oxygen vacancy near the HfSiO4/Si(001) interface, 1.2 Å into a-HfSiO4 from interface 2 (lower Si(001)/a-HfSiO4 interface), site bonded to 1 Hf and 1 Si by DFT (r2SCAN) (remark: one site in one model; one charge is only metastable; the same calculation in HSE06 missed its lab check) => +1/0 CTL with respect to the VBM of Si -0.56 eV
B_Si point defect near the Si4O5N2/Si(001) interface, 1.1 Å on the silicon side of interface no. 1 by TASK (remark: one site in one model; a metastable level in HSE06; the same calculation in HSE06 missed its lab check) => +1/0 CTL with respect to the VBM of Si 0.54 eV, 0/-1 CTL with respect to the VBM of Si 0.13 eV
interstitial O atom near the interface of a SiO2 layer on Si(110), in a-SiO2 5.7 Å from interface 2, nearest neighbours 1 H + 1 O when q = 0, 1 H + 1 Si when q = -2 by HISS (remark: one site in one model; a metastable level in HSE06; the defect moves or rebonds away from this site; the same calculation in HSE06 missed its lab check) => 0/-1 CTL with respect to the VBM of Si 1.29 eV